DFT results

V2RuIr5 [No. 55]; DFT-r2SCAN; imaginary part of the interband dielectric function at 3 eV 30; imaginary part of the interband dielectric function at 5 eV 9.4
CaPd8Al4 [No. 139]; DFT-r2SCAN; imaginary part of the interband dielectric function at 0.5 eV 93; imaginary part of the interband dielectric function at 0.75 eV 54; imaginary part of the interband dielectric function at 1 eV 38; imaginary part of the interband dielectric function at 1.25 eV 29; imaginary part of the interband dielectric function at 1.5 eV 22; imaginary part of the interband dielectric function at 2 eV 13
Ti2ZnAl3 [No. 65]; DFT-r2SCAN; imaginary part of the interband dielectric function at 3 eV 12; imaginary part of the interband dielectric function at 5 eV 16
Cu3SnSe3S [Cm]; DFT-r2SCAN; imaginary part of the interband dielectric function at 0.5 eV 17; imaginary part of the interband dielectric function at 0.75 eV 8.7; imaginary part of the interband dielectric function at 1 eV 3.5; imaginary part of the interband dielectric function at 1.25 eV 2.1; imaginary part of the interband dielectric function at 1.5 eV 3.8; imaginary part of the interband dielectric function at 2 eV 4.5
AgAu6Sn [Amm2]; DFT-r2SCAN; imaginary part of the interband dielectric function at 3 eV 7.4; imaginary part of the interband dielectric function at 5 eV 5.1
YMg7Zn5 [No. 44]; DFT-r2SCAN; imaginary part of the interband dielectric function at 0.5 eV 101; imaginary part of the interband dielectric function at 0.75 eV 72; imaginary part of the interband dielectric function at 1 eV 48; imaginary part of the interband dielectric function at 1.25 eV 50; imaginary part of the interband dielectric function at 1.5 eV 50; imaginary part of the interband dielectric function at 2 eV 30
Li2Mg3Pt2Ga [No. 115]; DFT-r2SCAN; imaginary part of the interband dielectric function at 3 eV 4.2; imaginary part of the interband dielectric function at 5 eV 5.4
ordered SrIn1.5Ga2.5 [No. 115]; DFT-r2SCAN; imaginary part of the interband dielectric function at 0.5 eV 52; imaginary part of the interband dielectric function at 0.75 eV 36; imaginary part of the interband dielectric function at 1 eV 27; imaginary part of the interband dielectric function at 1.25 eV 26; imaginary part of the interband dielectric function at 1.5 eV 28; imaginary part of the interband dielectric function at 2 eV 25